hexagonal tantalum disilicide, Re in dilute solid solution by r²SCAN -> E_sol(Re) -0.57 eV, Re solution enthalpy at saturation 0.59 eV, lattice volume change per dissolved rhenium atom -5.1 Å³, binding energy between a vacancy and a solute Re atom 0.41 eV
ZrYN2 (R-3m), Re in dilute solid solution by r²SCAN -> E_sol(Re) 2.31 eV, Re solution enthalpy at saturation 2.31 eV, lattice volume change per dissolved rhenium atom -5.7 Å³